Calculated properties

At the DFT-PBE level, Ru$_{4}$Ge$_{3}$Si (space group R3) (biaxial ε$_{∥}$ = -1%, (0001) plane) (remark: doubtful: the gap is so narrow that the bands may be crossed or inverted) shows a theoretical band gap of 0.14 eV.
At the DFT-PBE level, a sheet of Sb2Se2Te shows a theoretical band gap of 0.79 eV.
At the HSE06@PBE level, a 2D slab of NbWReS$_{6}$ (uniaxially strained in-plane by -0.5%, normal to a shortest lattice vector) (remark: doubtful: the step to a band edge, which was taken from another method's bands, may not hold here) shows a theoretical band gap of 1.88 eV.
According to DFT-HSE06, Al$_{2}$SeS (space group P-6m2) has a theoretical band gap of 1.95 eV.